DFT results

Crystal	Space group	Method	Result
YScAl2O6	I-42m	GGA-PBE	density 4.734 g/cc; ⟨dNN⟩ 1.953 Å; a-axis lattice constant 5.206 Å; lattice parameter c 7.348 Å; average nearest-neighbor distance at the 4-coordinate Sc site 2.188 Å
Al3P2As	Imm2	GGA-PBEsol	density 2.837 g/cc; ⟨dNN⟩ 2.382 Å; a-axis lattice constant 3.920 Å; b-axis lattice constant 11.75 Å; lattice parameter c 5.536 Å; average nearest-neighbor distance at the 4-coordinate Al site 2.399 Å
ordered Hf0.5Ti0.5NbSi4	Cm	r²SCAN	density 5.850 g/cc; ⟨dNN⟩ 2.510 Å; a-axis lattice constant 14.10 Å; b-axis lattice constant 3.565 Å; lattice parameter c 7.196 Å; angle β between the conventional lattice vectors a and c 90.04 deg
CuScS2	I-42d	GGA-PBE	density 3.368 g/cc; ⟨dNN⟩ 2.374 Å; a-axis lattice constant 5.461 Å; lattice parameter c 11.42 Å; average nearest-neighbor distance at the 4-coordinate Sc site 2.459 Å